{"compound": "InGaZnO4 (amorphous, quench rate = 3 K/ps)", "system": "O vacancy holding one H (charge 0; with one electron trapped on metals)", "method": "LAK on r2SCAN geometries", "remark": "not checked against measurements; a learned potential made the glass; such forms are almost never the stable ones; most sites may ionize in a larger cell", "standard deviation of the whole ESR pattern from In, Ga and H hyperfine splittings (mean over 6 sites) [mT]": 259.8, "standard deviation of the whole ESR pattern from In, Ga and H hyperfine splittings (lowest of 6 sites) [mT]": 68.0, "standard deviation of the whole ESR pattern from In, Ga and H hyperfine splittings (highest of 6 sites) [mT]": 797.1, "scatter (1σ) of the standard deviation of the whole ESR pattern from In, Ga and H hyperfine splittings (over 6 sites) [mT]": 268.4}